At the hybrid DFT (HSE06) level, Co7Sb2O12 (C2, monoclinic) shows a size of the largest magnetic moment inside any cobalt atomic sphere of 2.60 μB and a size of the largest magnetic moment inside any oxygen atomic sphere of 0.11 μB.

At the hybrid DFT (HSE06) level, CsKRhCl6 (P312) shows a size of the largest magnetic moment inside any rhodium atomic sphere of 0.68 μB.

According to hybrid DFT (HSE06), CuGaF5 (Immm, orthorhombic) has a size of the largest magnetic moment inside any copper atomic sphere of 0.83 μB.

According to hybrid DFT (HSE06), Fe2OsCl8 (P1, triclinic) has a size of the largest magnetic moment inside any iron atomic sphere of 3.55 μB, a size of the largest magnetic moment inside any osmium atomic sphere of 1.22 μB and a size of the largest magnetic moment inside any chlorine atomic sphere of 0.11 μB.

At the hybrid DFT (HSE06) level, CaPdO(AsO4) (P-1) shows a size of the largest magnetic moment inside any palladium atomic sphere of 0.66 μB and a size of the largest magnetic moment inside any oxygen atomic sphere of 0.25 μB.

At the hybrid DFT (HSE06) level, FeZrI6 (P-31m) shows a size of the largest magnetic moment inside any iron atomic sphere of 3.65 μB.

According to hybrid DFT (HSE06), CsMn4O8 (C2/m, monoclinic) has a size of the largest magnetic moment inside any manganese atomic sphere of 3.31 μB.

According to hybrid DFT (HSE06), K2V2O5 (C2/m) has a size of the largest magnetic moment inside any vanadium atomic sphere of 0.70 μB.

According to hybrid DFT (HSE06), Cd2VCl6 (R-3) has a size of the largest magnetic moment inside any vanadium atomic sphere of 2.49 μB.

At the hybrid DFT (HSE06) level, BaSr2VF8 (P2/m, monoclinic) shows a size of the largest magnetic moment inside any vanadium atomic sphere of 2.32 μB.

According to hybrid DFT (HSE06), CoAlPaO6 (P312, trigonal) has a size of the largest magnetic moment inside any cobalt atomic sphere of 1.00 μB.

According to hybrid DFT (HSE06), TlMnPdCl6 (P1, triclinic) has a size of the largest magnetic moment inside any manganese atomic sphere of 3.67 μB.

At the hybrid DFT (HSE06) level, MnAuPaO6 (P42nm, tetragonal) shows a size of the largest magnetic moment inside any manganese atomic sphere of 2.66 μB.

According to hybrid DFT (HSE06), CsNiIrBr6 (P312, trigonal) has a size of the largest magnetic moment inside any nickel atomic sphere of 1.65 μB.

According to hybrid DFT (HSE06), K3V2Cl7 (I4/mmm, tetragonal) has a size of the largest magnetic moment inside any vanadium atomic sphere of 2.48 μB.

According to hybrid DFT (HSE06), Cs3CuCd2F9 (C2/m, monoclinic) has a size of the largest magnetic moment inside any copper atomic sphere of 0.83 μB.